DFT results

Crystal; Case; Functional; Remark; Result
Si(100)-(2×1), with one F on each dimer atom; etch step (*Si)2(*SiF)Si• + CF3I(g) → (*Si)2(*SiF)SiI + CF3(g) (the dangling bond taking I from CF3I), 1.18 nm² cell; HSE06-D3(BJ)//r2SCAN+rVV10; "this method missed its lab check on barriers; no saddle was found; semilocal DFT tends to lower or remove radicals' barriers"; effective barrier (largest energy rise from an earlier to a later state along the pathway, including desorption) 0.10 eV
oxygen in-diffusion at Rh(111); O areal density 1.8 nm⁻², from the energetically preferred site in the top 2.15 Å to that 2.15–4.3 Å below the surface; rev-vdW-DF2; -; "energy barrier for the entire pathway, neglecting zero-point vibrational energy 2.27 eV; zero-point energy correction to the barrier -0.04 eV; ν_0(300 °C) 9.6e+12 s⁻¹"
B diffusion away from the bulk at the Al-terminated RuAl(100) surface; boron at 1.4 atoms per nm², moving from its lowest energy minimum at depths of 2.15 to 4.3 Å to its lowest at depths up to 2.15 Å; rev-vdW-DF2; not checked against measurements; "energy barrier for the entire pathway, neglecting zero-point vibrational energy 1.06 eV; zero-point energy correction to the barrier -0.04 eV; ν_0(300 °C) 1e+13 s⁻¹"
hydroxyl-terminated monoclinic-phase HfO2(001) carrying 7.6 bridging OH groups per nm²; etch step *Hf + *OH + HF(g) + H2O(g) → *Hf-F + H2O(g) + H2O(g) (HF turning OH into H2O, with H2O as the proton's relay), 1.06 nm² supercell; ωB97M-V//r2SCAN+rVV10; "not checked against measurements; a better way to the gas may need less; a lower path may exist; the barrier may be largely the molecule's release from another site"; overall activation energy with desorption included, taken as the largest climb from any state to a later one 1.89 eV
hydroxylated α-Al2O3(1-102), with 4.1 terminal OH and 4.1 bridging OH per nm²; etch step *Al + *OH + HBr(g) → *Al-Br + H2O(g) (HBr turning OH into H2O), 1.22 nm² cell; HSE06-D3(BJ)//r2SCAN+rVV10; "not checked against measurements; a better way to the gas may need less; no saddle was found"; overall activation energy with desorption included, taken as the largest climb from any state to a later one 1.52 eV
penetration of atomic hydrogen into the silicon-terminated (111) surface of C54-phase TiSi2; axes a < b < c, 1.5 H atoms/nm², from its most stable site on the surface to that up to 2.15 Å deep; BEEF-vdW on rescaled rev-vdW-DF2 geometries; "not checked against measurements; the clean surface is partly reconstructed"; energy barrier for the entire pathway, neglecting zero-point vibrational energy 0.82 eV
N out-diffusion at the Mo(110) surface; 1.8 nitrogen atoms per square nanometer, reaching the best surface site from the best buried site no deeper than 2.15 Å; BEEF-vdW on rescaled rev-vdW-DF2 geometries; -; energy barrier for the entire pathway, neglecting zero-point vibrational energy 0.25 eV
H diffusion away from the bulk at the Si-terminated PtSi(011) surface; axes b < a < c, 1.3 H atoms/nm², from its most stable site 2.37 to 4.73 Å deep to that up to 2.37 Å deep; rev-vdW-DF2; "not checked against measurements; a lower route may have been missed"; "energy barrier for the entire pathway, neglecting zero-point vibrational energy 0.27 eV; zero-point energy correction to the barrier 0.01 eV; ν_0(300 °C) 4.8e+12 s⁻¹"